HSE06 run on tetragonal Ag2InTaTe4 (I-42m, No. 121) finished: theoretical lowest direct bandgap = 0.44 eV
r²SCAN+rVV10 run on rhombohedral CsIO3 (R3m, No. 160) finished: mean refractive index change per unit pressure = 37.91 10⁻³ per GPa, highest photoelastic stress coefficient = 48 per TPa, maximum acousto-optic figure of merit M2 for longitudinal waves = 71.82 10⁻¹⁵ s³/kg, largest Brillouin scattering figure of merit n⁷p²/ρv = 859.1 10⁻⁹ m² s/kg
r²SCAN+rVV10 run on hexagonal MgTiN2 (P-6m2, No. 187) finished: enthalpy of formation = -1.4 eV/atom
r²SCAN+rVV10 run on cubic Y3MgN (Pm-3m, No. 221) finished: atomic volume = 23 Å³ per atom
r2SCAN run on cubic Ir4BeAl3 (Im-3m, No. 229) finished: ρ(300 K) = 2 μΩ-cm
r²SCAN+rVV10 run on tetragonal TaCo2Si2 (I4/mmm, No. 139) finished: electric field gradient Vzz at the Ta site = -3.91 10²¹ V/m², tantalum quadrupole asymmetry parameter = 0.00, frequency of the uppermost line in the ¹⁸¹Ta NQR spectrum = 64.20 MHz, ¹⁸¹Ta NQCC = 299.60 MHz
HSE06 run on tetragonal TlFeF4 (P4/mmm, No. 123) finished: theoretical bandgap = 4.6 eV
r²SCAN, for the best-conducting or the mean polarisation run on CaCu4Al (Cmmm) finished: energy of the lowest-lying plasmon mode for the most conducting or the mean polarization = 12.14 eV
r²SCAN+rVV10 run on Mg3GeSe4 (R3m) finished: crystal density = 4.59 g/cm^3, energy relative to competing phases = 35 meV atom⁻¹, cohesive energy = 3.67 eV/atom
the learned potential PET-OMATPES, at its own relaxed structure and not DFT's run on hexagonal URh4Ir3Si3 (P-6m2, No. 187) finished: MLIP-relaxed volume = 15.15 Å³ per atom, ML-potential energy of formation for structures optimised with the same potential = -0.504 eV/atom, formation energy with respect to competing phases, with relaxations and energies from the same ML interatomic potential = 301 meV atom⁻¹
r2SCAN run on rhombohedral LiCa2Al3 (R-3m, No. 166) finished: enthalpy of formation = -0.3 eV/atom
an optimally tuned hybrid with spin-orbit coupling run on rhombohedral Li3BeTeCl3 (R3m, No. 160) finished: theoretical bandgap = 5.9 eV
r2SCAN run on Rb2Cd2SnSb (P4mm) finished: crystal density = 5.11 g/cm^3, energy relative to competing phases = 43 meV atom⁻¹, cohesive energy = 1.92 eV/atom, electronic density of states at the Fermi level N(EF) = 0.20 per eV per atom
the Bethe-Salpeter equation (on r²SCAN's bands) run on monoclinic PdBrF (P2_1, No. 4) finished: BSE binding energy of the lowest singlet exciton = 0.658 eV, singlet–triplet exchange splitting of the lowest exciton = 395.3 meV
r2SCAN run on hexagonal ThBeSn (P6_3/mmc, No. 194) finished: theoretical bandgap = 0.0 eV
r2SCAN run on ZB GaAs finished: r2SCAN BTE lattice thermal conductivity along c at room temperature = 44.24 W/mK; vs experiment: thermal conductivity 0.46 W/(cm K) (300 K)
r2SCAN run on rhombohedral TcF3 (R-3c, No. 167) finished: atomic volume = 13 Å³ per atom
r²SCAN+rVV10 run on monoclinic Li3B4N5 (Cm, No. 8) finished: enthalpy of formation = -1.1 eV/atom
r2SCAN run on tetragonal Nb2MoSnH2 (P4_2/mmc, No. 131) finished: net magnetization = 0.0 μB per atom
r²SCAN+rVV10 run on LiYSe2 (R-3m) finished: net magnetization = 0.0 μB per atom
r²SCAN+rVV10 run on orthorhombic ScOBr (Pmmn, No. 59) finished: crystal density = 3.87 g/cm^3, energy relative to competing phases = -35 meV atom⁻¹, cohesive energy = 5.93 eV/atom
HSE06 run on La4Ge3 (I-43d) finished: atomic volume = 30 Å³ per atom
r²SCAN+rVV10 run on CdIr2Te4 (Fd-3m) finished: atomic volume = 26 Å³ per atom
r2SCAN run on tetragonal ZrZnIn2 (P4/mmm, No. 123) finished: enthalpy of formation = -0.4 eV/atom